Computed values

[DD-PBE0 on HSE06 geometries] 3C-gallium(III) phosphide, Te_P–H_i complex, charge +1, spin 1/2, about Cs symmetry, nucleus: Te with 4 Ga at 2.62 to 2.66 Å and 1 H at 2.64 Å, part of the defect, 5.98 Å from the atom with the most spin (remark: this charge is never the stable one): Voronoi spin population of the atom = 0.007 electrons
[CCSD(T)//ωB97X-D3(BJ)] C2F5⁺ + CH2OH + 2e⁻ channel in electron ionization of gas-phase C2F5CH2OH, parent molecule: 2,2,3,3,3-pentafluoro-1-propanol: thermochemical onset at 0 K = 13.24 eV
[hybrid DFT (HSE06)] Al2SbAs (P-4m2), Ir on Al's site, an ordered alloy: highest stable charge q = 1 e, lowest thermodynamically stable charge state = -1 e
[PBEsol ΔSCF on r2SCAN+rVV10 geometries] α-cristobalite SiO2(101) with 2.4 OSiMe3 and 2.4 OH per nm², N atom (in a molecule with no bond to the surface; bonded to 2 H and C; accepting an H bond from O, donating 2 H bonds to O) of intact adsorbed (3-aminopropyl)triethoxysilane, coverage 0.61 per nm² (remark: its lab check passed, but had no case like this; one of several forms of this termination): BE(N 1s) relative to E_vac of the surface prior to adsorption (single-line experimental calibration) = 403.91 eV
[hybrid DFT (HSE06)] wurtzite AlN (P63mc), Co on Al's site, charge +1, spin 5/2, about C3v symmetry, nucleus: N with 4 Al at 1.88 to 1.91 Å, 3.08 Å from the atom with the most spin: ¹⁴N Fermi contact hyperfine constant = -0.36 MHz, axial part b of the ¹⁴N hyperfine interaction (A∥ = a_iso + 2b) = 0.14 MHz, e²Qq/h (¹⁴N) = 0.00 MHz, Voronoi spin population of the atom = 0.003 electrons, PAW-sphere s spin population of the atom = -0.001 electrons, p contribution to the site's PAW-sphere spin magnetisation = 0.003 electrons
[PBEsol on HSE06 geometries] 4H-silicon carbide, vanadium substitutional on Si, 4H polytype, charge -1, spin 1, on the quasi-cubic site of Si, about C3v symmetry, nucleus: Si with 4 C at 1.84 to 1.90 Å, 3.09 Å from the atom with the most spin, mean of 6 alike: Voronoi spin population of the atom = 0.014 electrons
[r2SCAN+rVV10] hydroxylated monoclinic HfO2 (001) facet with 7.6 μ-OH groups per nm², C atom (in C11H24HfN3; bonded to H, 2 C and Hf; one of 5 alike) of reacted HfCp(NMe2)3 (turned into C11H24HfN3 (with H from the slab, on Hf and O)), coverage 0.95 per nm² (remark: other products may be lower): C-H bond distance = 1.07 angstrom, C-C bond length (min) = 1.40 angstrom, longest C-C bond distance = 1.41 angstrom, C-Hf bond distance = 2.68 angstrom, height h above the top non-H atom of the adsorbate-free slab = 4.3 angstrom
[DD-RSH-CAM] rhombohedral aluminium fluoride, vanadium substitutional on Al: V–F nearest-neighbour bond length for charge -1 = 1.99 angstrom, Δr(V) from the lattice site, q = -1 = 0.00 angstrom
[DFT (r2SCAN)] amorphous In-Ga-Zn oxide (In:Ga:Zn = 2:3:1), Ga atom (bonded to 4 O; to 5 O without the defect; 2.10 Å from the defect) at an O vacancy (charge +2; the missing O was bonded to 2 In and 2 Ga; nearest metals Ga at 2.1 Å, In at 2.3 Å, Ga at 2.4 Å, In at 2.7 Å and Ga at 3.3 Å) (remark: such values missed their lab check; a learned potential made the glass; the sign means little, as η is near 1): ⁷¹Ga quadrupolar coupling constant C_Q = 17.3 MHz, quadrupolar asymmetry parameter ηQ = 0.92
[ωB97X-D3(BJ)] gas-phase oxidative addition of Si2H6 to CoH(PF3)3 to form CoH(SiH3)2(PF3)3: entropy of activation at 298 K with respect to the free reactants (singlet channel, 1 bar standard state) = -182.7 J/(mol K), zero-point energy correction to the activation enthalpy from separated reactants (singlet pathway) = 5.9 kJ mol⁻¹
[RPBE] Th diffusion along the coincidence interface of Ir(111) with bcc Ta(110), matched at 6:5 surface cells, rotated by 19.5°, Ta strained by 0.8% and -1.3% (remark: the same calculation in r2SCAN missed its lab check; an idealized interface; may depend on the cell's width): Em(Th_Ir–V_Ir) along [-101] = 2.13 eV, Em(Th_Ir–V_Ir) along [1-21] = 2.13 eV
[CCSD(T)//ωB97X-D3(BJ)] gas-phase dissociative ionization e⁻ + MgCp(NHMe) → MgCp + NHMe⁺ (rearranged) + 2 e⁻ (remark: not checked against measurements): thermochemical onset at 0 K = 9.17 eV
[r2SCAN+rVV10] amorphous hydrogenated silicon with 10 at.% hydrogen content (simulated as H12Si108), reaction Si-H + HBr → Si-Br + H2 of one molecule with one Si-H bond, at one 1.5 Å bond picked as typical, with the attacked Si bonded to 2 H and 2 Si, and the leaving H to 1 Si (remark: this method missed its lab check on reaction energies; a learned potential made the glass; some cells of the glass have a lower form; the molecule splits at another bond first): E_products − E_reactants (free molecule and empty glass as reactants, byproduct removed to the gas phase) = -0.26 eV
[hybrid DFT (HSE06)] interstitial oxygen near the interface of amorphous Al2O3 on (-201) β-Ga2O3, 0.7 Å into the β-Ga2O3 from interface 1, bonded to 1 Al + 1 Ga + 1 O at charge +1, bonded to 3 Al at charge -2 (remark: one site in one model; the defect moves or rebonds away from this site; its depth differs with its charge; this method missed its lab check; includes rebonding): 1D configuration coordinate offset ΔQ, charge states 0/-2 = 18.5 amu^½ Å
[CCSD(T) with a fixed core hole on r2SCAN+rVV10 geometries] gaseous pyrrolidine, C atom (bonded to 2 H and 2 C; one of 2 alike), isolated molecule: shift in C 1s core ionisation energy relative to carbon attached to 4 H in CH4 gas = -0.40 eV
[PBE0-D3(BJ) on r2SCAN+rVV10 geometries] amorphous SiO_x (x = 1.5) in a supercell of composition Si44O66, reaction Si-O + NH3 → Si-NH2 + H-O of one molecule with one Si-O bond, at one 1.61 Å bond picked as typical, with the attacked Si bonded to 4 O, and the leaving O to 2 Si at an angle of 165° to the bond (remark: the same calculation in r2SCAN+rVV10 missed its lab check on reaction energies; the glass is a bond-switching model; other bonds change too): ΔE_rxn (vs. free molecule + empty glass, negative = favourable) = 1.29 eV
[RPBE//r2SCAN+rVV10] unmodified α-Fe2O3(01-12) surface, reaction Fe* + 3 CH3OH(g) → Fe vacancy holding 3 H + Fe(OCH3)3(g) at a top Fe atom (originally bonded to 5 O), 1.35 nm² cell (remark: r2SCAN+rVV10 missed its lab check on which materials etch): overall reaction energy per removed atom = 0.48 eV
[harmonic transition-state theory on r2SCAN+rVV10//rev-vdW-DF2] the reaction CH3OH* → CH3* + OH* on Mo(321) precovered with 3.6 N(CH3)2 per nm², 1.11 nm² cell (remark: the same calculation in rev-vdW-DF2 missed its lab check on clean surfaces' barriers): base-10 logarithm of the forward reaction rate constant in s⁻¹ at 200 °C = 6.2, base-10 logarithm of the forward reaction rate constant in s⁻¹ at 300 °C = 7.4, base-10 logarithm of the forward reaction rate constant in s⁻¹ at 400 °C = 8.3, log10 of the site-normalized backward rate constant in s⁻¹ at unit coverages, 300 °C = -14.9, log10 of the reactive sticking probability at 300 °C, assuming no blocking by the layer = -5.5
[r2SCAN+rVV10] tetragonal (P42/nmc) Hf0.5Zr0.5O2:Sc,F with Sc at a cation-site fraction of 3.12% and F at an anion-site fraction of 1.56%, stress-free, one quasi-random Zr16Hf15ScO63F cell: effective CN of O = 3.3, d_mean(O), bond length = 2.146 angstrom, effective CN of F = 2.9, d_mean(F), bond length = 2.216 angstrom
[harmonic transition-state theory on rev-vdW-DF2] the reaction SiH3N(CH3)2* → N(CH3)2* + SiH3* on Si-terminated TaSi2(10-12) precovered with 15.7 F per nm², 1.53 nm² cell (remark: this method missed its lab check on clean surfaces' barriers; the layer has a lower arrangement that the search missed; the barrier may be too high, as the path starts above the reactants' lowest state; the surface itself rearranges; counts from the reactant's rearranged layer; the top may be too high, as its layer is in a higher form than the reactant's; the search may have missed a lower arrangement of the layer; may include a further rebuilding of the surface; only an estimate, as no saddle converged; may be too fast, as any rise to the separated fragments isn't counted): log10 of the reactive sticking probability at 300 °C, assuming no blocking by the layer = -17.5
[harmonic transition-state theory on optB88-vdW//rev-vdW-DF2] the reaction SiH3Cl* → SiH2Cl* + H* on Si-terminated CoSi2(111) precovered with 6.3 CH2CHCH2 per nm², 1.12 nm² cell (remark: the same calculation in rev-vdW-DF2 missed its lab check on clean surfaces' barriers; the surface itself rearranges; the barrier may be too high, as the path starts above the reactants' lowest state; the layer rearranges into a higher form than its reference, and a lower one may exist; the search may have missed a lower arrangement of the layer; a lower path may have been missed; DFT didn't follow the whole path): base-10 logarithm of the forward reaction rate constant in s⁻¹ at 200 °C = -11.7, base-10 logarithm of the forward reaction rate constant in s⁻¹ at 300 °C = -7.8, base-10 logarithm of the forward reaction rate constant in s⁻¹ at 400 °C = -5.0
[r2SCAN+rVV10] unsupported w-AlN(0001) film (P6_3mc, 7 cation layers), 2×2 cell, with 3 × (OH⁻ added on the positive face and H⁺ added on the negative face), doped with 1 Sc for Al per 33 Å² cell, dopants in the middle layers (remark: not checked against measurements): avg. effective CN of Sc = 4.0, average bond length d_avg at the Sc site = 2.024 angstrom, mean net atomic charge of Sc from Bader analysis = 1.85 e, average change in bond vectors far from the dopants = 0.01 angstrom
[HSE06 on r2SCAN geometries] amorphous form of Ga2O3, O atom (bonded to 3 Ga at 1.79 to 1.93 Å), defect-free, quenched sample 7 (remark: such values missed their lab check; a learned potential made the glass; the sign means little, as η is near 1): C_Q (e²qQ/h) of ¹⁷O = -4.74 MHz
[HSE06 on r2SCAN+rVV10 geometries] wz-ZnO with a cation-site Be concentration of 25%, (0001) film at +3% biaxial strain, one quasi-random Zn36Be12O48 cell, lowest unconstrained path found for polarization reversal in 48 formula units: calculated band-gap energy (at the transition state) = 3.3 eV